Computed values

crystal  symmetry  case  functional  remark  result
rutile SnO2  #136  Tc(Sn) center, spin-polarized, total moment 2 μB at charge state +1 and 3 μB at charge state 0  DD-r2SCAN + one-dimensional multiphonon theory with HSE06 coupling  from an extrapolated curve; depends on where the coupling is taken; such values missed their lab check badly, and real capture can be far faster  direct multiphonon capture cross-section at 300 K (hole capture at charge 0) 9.6e-21 cm²
B4 ZnO  -  V(Zn)-In(Zn), spin-polarized, total moment 2 μB at charge state +1 and 1 μB at charge state 0  DD-r2SCAN + one-dimensional multiphonon theory with HSE06 coupling  from an extrapolated curve; such values missed their lab check badly, and real capture can be far faster  direct multiphonon capture cross-section at 300 K (hole capture at charge 0) 1.7e-14 cm²
InGaZnO4  #10  V(In)-Al(Zn), cation-ordered structure, In site coordinated by 6 O, average distance 2.19 Å, total magnetic moment 2 μB for q = 0 and 1 μB for q = -1  HISS + one-dimensional multiphonon theory with HSE06 coupling  one charge is never the lowest (negative U); the same atoms are lower as another defect; the spin is unsure; from an extrapolated curve; such values missed their lab check badly, and real capture can be far faster  direct multiphonon capture cross-section at 300 K (electron capture at charge 0) 1.8e-18 cm²
wurtzite GaN  -  Mg(Ga)-Li(Ga), spin-polarized, total moment 1 μB at charge state -2 and 0 μB at charge state -3  HISS + one-dimensional multiphonon theory with HSE06 coupling  the pair isn't bound at some charges; from an extrapolated curve; other routes probably dominate; such values missed their lab check badly, and real capture can be far faster  direct multiphonon capture cross-section at 300 K (hole capture at charge -3) 1.6e-21 cm²
wurtzite AlN  -  V(Al)-Mg(Al), spin-polarized, total moment 2 μB at charge state 0 and 3 μB at charge state -1  HSE06 + one-dimensional multiphonon theory  the spin is unsure; may be a broken-symmetry spin state; other routes probably dominate; such values missed their lab check badly, and real capture can be far faster  direct multiphonon capture cross-section at 300 K (hole capture at charge -1) 1.2e-17 cm²; direct multiphonon capture cross-section at 150 K (hole capture at charge -1) 1.3e-17 cm²; direct multiphonon capture cross-section at 450 K (hole capture at charge -1) 1.7e-17 cm²; direct multiphonon capture coefficient at 300 K (hole capture at charge -1) 1.1e-10 cm³/s; activation energy of the capture cross-section near 300 K (hole capture at charge -1) 0.01 eV
ordered Hf0.5Zr0.5O2  #7  H(i)-W(Hf), total magnetization (μB): 2 for q = -1, 1 for q = -2, metastable minimum for q = -2  r2SCAN + one-dimensional multiphonon theory with HSE06 coupling  such values missed their lab check badly, and real capture can be far faster  direct multiphonon capture cross-section at 300 K (electron capture at charge -1) 2.2e-17 cm²
beta-Ga2O3  #12  V(Ga)-S(O), 4 O around the Ga site (mean 1.84 Å) and 3 Ga around the O site (mean 1.87 Å), M = 0 μ_B for charge +1, 1 μ_B for charge 0  HSE06 + one-dimensional multiphonon theory  one charge is never the lowest (negative U); the same atoms are lower as another defect; it has rearranged away from the named sites; the host also self-traps holes; such values missed their lab check badly, and real capture can be far faster  direct multiphonon capture cross-section at 300 K (hole capture at charge 0) 6.1e-19 cm²; direct multiphonon capture cross-section at 150 K (hole capture at charge 0) 2.6e-19 cm²; direct multiphonon capture cross-section at 450 K (hole capture at charge 0) 1.7e-18 cm²; direct multiphonon capture coefficient at 300 K (hole capture at charge 0) 3.7e-12 cm³/s; activation energy of the capture cross-section near 300 K (hole capture at charge 0) 0.06 eV